First-principles data

the gas-phase dissociation AlCl(SH) → Al(SH) + Cl; PBE0-D3(BJ)//ωB97X-D3(BJ) (remark: not checked against measurements); bond dissociation energy at 0 K: 3.42 eV
splitting of a free WH2Cl3 molecule into neutral WH2Cl2 and Cl fragments; r²SCAN-D4//ωB97X-D3(BJ) (remark: not checked against measurements; a structure keeps a stray imaginary mode); bond dissociation energy at 0 K: 3.69 eV